Computed values

transition-state theory on r2SCAN+rVV10 predicts that the reaction Ru(tmm)(CO)3 → C7H5O3Ru* + H* (by C-H scission; Ru(tmm)(CO)3 = tricarbonyl(trimethylenemethane)ruthenium) at a full inhibitor layer of butanethiol (bound by BuSH → C4H9S* + ½ H2; 6.1 per nm²) on bare W(110) (1.48 nm² cell, gas at 10 Pa) (remark: not checked against measurements; a structure isn't fully relaxed; from a constrained structure, not a true saddle; with estimated vibrations) has an Arrhenius Ea of the reaction from the adsorbed state at 250 °C of 4.20 eV, a log10 A (s⁻¹), reaction from the adsorbed state, 250 °C of 10.3, a log10[k(250 °C)/s⁻¹] for the adsorbed precursor state reacting of -30.1 and a log10 of the reactive sticking coefficient at 250 °C of -45.6. HSE06-D3(BJ)//r2SCAN+rVV10 gives the reaction Mo(PhEt)2 → Mo(PhEt)* + PhEt (Mo(PhEt)2 = bis(ethylbenzene)molybdenum) on non-crystalline Si₃N₄ with areal densities of 4.3 F and 4.3 NH per square nanometre (supercell area of 1.16 nm²) (remark: not checked against measurements; a structure isn't fully relaxed; its edge-sharing tetrahedra may be unusually reactive; one patch of a glass that a learned potential made; the slab has a lower form) a ΔE, separated reactants → separated products of 1.01 eV. transition-state theory on r2SCAN+rVV10 predicts that the reaction MoCl5 → MoCl4* + Cl* at a full inhibitor layer of aniline (bound by aniline → C6H6N* + ½ H2; 3.0 per nm²), less one molecule per cell, on clean rhodium (111) surface (supercell area 0.99 nm², p_gas = 10 Pa) (remark: not checked against measurements; other bonds change too; r2SCAN+rVV10's magnetism here may be an artefact; the inhibitors move aside, over an unknown barrier; with estimated vibrations) has a log10 A (s⁻¹), reaction from the adsorbed state, 400 °C of 13.2 and a log10[k(400 °C)/s⁻¹] for the adsorbed precursor state reacting of 12.8. HSE06-D3(BJ)//r2SCAN+rVV10 gives the reaction acetone → acetone* (bound by its C and its O, with one of the surface's OH pulled off it and onto the C in the product's settled form) on amorphous Al₂O₃ with 7.2 OH/nm² (supercell area of 1.11 nm²) (remark: r2SCAN+rVV10 missed its lab check on barriers; a lower path may exist; one patch of a glass that a learned potential made; the slab has a lower form) an ETS relative to the separated reactants of 0.05 eV. optB88-vdW//r2SCAN+rVV10 gives RuO4 adsorbed on a full inhibitor layer of benzenethiol (bound by PhSH → C6H5S* + ½ H2; 1.9 per nm²), less one molecule per cell, on clean ruthenium (0001) surface (supercell area of 1.57 nm²) (remark: not checked against measurements) an adsorption energy of the intact molecule, negative when bound of -4.15 eV. transition-state theory on r2SCAN+rVV10 gives the reaction [C8H18O3P]* + HfCl4 → Cl* + [C8H18O3P]HfCl3* at a full inhibitor layer of octylphosphonic acid (bound by OctPO3H2 → PC8H18O3* + ½ H2; 5.4 per nm²) on clean copper (111) surface (supercell area 1.48 nm², p_gas = 10 Pa) (remark: not checked against measurements; a higher saddle may lie on the way; from a constrained structure, not a true saddle; the top is only an upper limit; the top may be a constrained point on the way into the layer; with estimated vibrations) a log10 A (s⁻¹), reaction from the adsorbed state, 250 °C of 12.7. transition-state theory on rev-vdW-DF2//r2SCAN+rVV10 predicts that H2 adsorbed on a full inhibitor layer of ethanol (bound by EtOH + OH* → C2H5O* + H2O; 3.4 per nm²) on a-MoO₃ with 4.1 OH/nm² (Mo native oxide model) (supercell area 1.46 nm², p_gas = 10 Pa) (remark: r2SCAN+rVV10 missed its lab check on layers' densities and losses; one patch of a glass that a learned potential made) has a log10 of the equilibrium site occupancy (fraction of sites) by the intact molecule at 250 °C, neglecting reactions of -8.5. transition-state theory on HSE06-D3(BJ)//r2SCAN+rVV10 predicts that the reaction OMe* + RuO4 → RuO4(OMe)* (bound by one of its O in the place of that OMe) on α-cristobalite SiO2(101) with 4.9 OCH3 per nm² (1.63 nm² cell, gas at 10 Pa) (remark: r2SCAN+rVV10 missed its lab check on sticking probabilities; with estimated vibrations) has a log10[k(250 °C)/s⁻¹] for the adsorbed precursor state reacting of -2.3. optB88-vdW//r2SCAN+rVV10 predicts that the reaction Ru(EtCp)2 → C14H17Ru* + H* (by C-H scission, with the H going to the surface's O; Ru(EtCp)2 = bis(ethylcyclopentadienyl)ruthenium) on Mo(110), with half a layer of O in threefold hollows (2×1) (1.12 nm² cell) (remark: not checked against measurements) has a reaction energy before product desorption, relative to the separated reactants of -0.89 eV. optB88-vdW//r2SCAN+rVV10 predicts that the reaction Si-H* + Ru(tmm)(CO)3 → Si-Ru(CO)3(tmm·H)* (Ru(tmm)(CO)3 = tricarbonyl(trimethylenemethane)ruthenium) on Si(100)-2×1 fully covered by H–Si–Si–OH dimers with the same orientation along the row (supercell area of 1.18 nm²) (remark: r2SCAN+rVV10 missed its lab check on barriers; from a constrained structure, not a true saddle) has an ETS − EIS, with the adsorbed state as initial state (IS) of 1.68 eV and an ETS relative to the separated reactants of 1.00 eV. transition-state theory on HSE06-D3(BJ)//r2SCAN+rVV10 gives the reaction C8H11O3Si* + H* → C8H12O3Si at a full inhibitor layer of trimethoxy(phenyl)silane (bound by SiPh(OMe)3 + H* → SiC8H11O2* + CH4O; 2.5 per nm²) on amorphous HfO₂ with 6.7 OH/nm² (supercell area of 1.19 nm²) (remark: r2SCAN+rVV10 missed its lab check on layers' densities and losses; one patch of a glass that a learned potential made; with estimated vibrations) a kB T² d ln k_des/dT for the gaseous product at 250 °C of 1.40 eV and a log10 of the first-order rate constant for desorption of the gaseous product in s⁻¹ at 250 °C of 6.8. transition-state theory on optB88-vdW//r2SCAN+rVV10 gives the reaction MoH(C5H5)2* + H2 → MoH2(C5H5)2* + H* (with that H on an atom that held the fragment) on TiN(111), with a full layer of O in the places of the next N, and H on one O in three, carrying the product of O-H* + MoCp2H2 → O-MoH(C5H5)2* + H2 (0.93 nm² cell, gas at 10 Pa) (remark: not checked against measurements; a by-product's leaving isn't counted; a product has no bond to the surface, and might desorb; a structure isn't fully relaxed; other bonds change too; the precursor's own reaction is doubtful; the reference surface relaxed to a lower form) a log₁₀ of the net reaction rate per surface site (s⁻¹) at 150 °C, side reactions ignored of -8.4, a log₁₀ of the net reaction rate per surface site (s⁻¹) at 250 °C, side reactions ignored of -6.3, a log₁₀ of the net reaction rate per surface site (s⁻¹) at 350 °C, side reactions ignored of -4.8 and a log₁₀ of the net reaction rate per surface site (s⁻¹) at 450 °C, side reactions ignored of -3.7.